Formula; Space group; Method; Result
AgSbO3; C2/m, no. 12; r2SCAN; "electrons per atom (filled shells, Ag 4d) 9.9; band centre from the valence band top (filled shells, Ag 4d) -1.68 eV; electrons per atom (filled shells, Sb 5s) 0.7; band centre from the valence band top (filled shells, Sb 5s) -9.05 eV; electrons per atom (filled shells, Sb 5p) 1.1; band centre from the valence band top (filled shells, Sb 5p) -5.65 eV"
Ba2Mg6In; C2/m, no. 12; r2SCAN; resistivity times mean free path along worst axis 25.1 ×10⁻¹⁶ Ω m²
VNi4Pt; F-43m, no. 216; r2SCAN; states at the Fermi level 0.57 per eV per atom
PrCrTeO6; P-31c, no. 163; r2SCAN+U; "electrons per atom (filled shells, Pr 5d) 1.0; band centre from the valence band top (filled shells, Pr 5d) -3.70 eV; electrons per atom (filled shells, Cr 3d) 4.1; band centre from the valence band top (filled shells, Cr 3d) -1.89 eV; electrons per atom (filled shells, Te 5s) 0.7; band centre from the valence band top (filled shells, Te 5s) -9.83 eV"
PuPO; Cmcm, no. 63; r2SCAN; "site moments (Pu) 4.15 μB; site moments (P) -0.04 μB; site moments (O) -0.05 μB"
Ti2MnNiPt2Al2; P-4m2, no. 115; r2SCAN; "elastic constant (C11) 326 GPa; elastic constant (C12) 114 GPa; elastic constant (C13) 165 GPa; elastic constant (C33) 271 GPa; elastic constant (C44) 108 GPa; elastic constant (C66) 57.6 GPa"
Ag4Au5; I4/mmm; r2SCAN; "mean Bader basin volume (Ag) 15.7 Å³; mean Bader basin volume (Au) 18.7 Å³"
C9H15N9OZn; Cc, no. 9; r2SCAN+rVV10; formation energy -0.13 eV/atom